DFT results

When the reaction Mo((CH3)3CNH)N* → Mo((CH3)3CN)N* + H* on Mo/N-terminated β-Mo2N(001) is calculated with rev-vdW-DF2, the dTS(N-H), breaking bond is 1.45 Å, the magnitude of the TS imaginary frequency with the slab atoms held fixed is 1269 cm-1, the net QTAIM charge on the adsorbate in the transition state is -0.99 e and the zero-point energy correction to the forward activation energy is -0.18 eV. We ran rev-vdW-DF2 on the reaction Ti(CH3CH(CH3)O)4(NH2)* → Ti(CH3CH(CH3)OH)(CH3CH(CH3)O)3(NH)* on N/Ti-terminated TiN(100) and found that its dTS(N-H), breaking bond is 1.38 Å, its length of the forming O-H bond in the transition state is 1.17 Å, its magnitude of the TS imaginary frequency with the slab atoms held fixed is 956 cm-1, its net QTAIM charge on the adsorbate in the transition state is -1.15 e and its zero-point energy correction to the forward activation energy is -0.14 eV. When the reaction NH3* + Br* → NH2* + HBr* on the Mo(111) surface is calculated with rev-vdW-DF2, the dTS(N-H), breaking bond is 2.07 Å, the length of the forming H-Br bond in the transition state is 1.47 Å, the magnitude of the TS imaginary frequency with the slab atoms held fixed is 413 cm-1, the net QTAIM charge on the adsorbate in the transition state is -0.57 e and the zero-point energy correction to the forward activation energy is -0.17 eV. When the decomposition of the NH adsorbate to H and N adatoms on ruthenium (10-15) is calculated with rev-vdW-DF2, the dTS(N-H), breaking bond is 1.45 Å, the magnitude of the TS imaginary frequency with the slab atoms held fixed is 1200 cm-1, the net QTAIM charge on the adsorbate in the transition state is -0.78 e and the zero-point energy correction to the forward activation energy is -0.15 eV. When the reaction NH* + O* → OH* + N* on N-terminated ε-TaN(10-11) is calculated with rev-vdW-DF2 (remark: a much lower path may exist), the dTS(N-H), breaking bond is 1.36 Å, the length of the forming H-O bond in the transition state is 1.16 Å, the magnitude of the TS imaginary frequency with the slab atoms held fixed is 1067 cm-1, the net QTAIM charge on the adsorbate in the transition state is -1.96 e and the zero-point energy correction to the forward activation energy is -0.13 eV.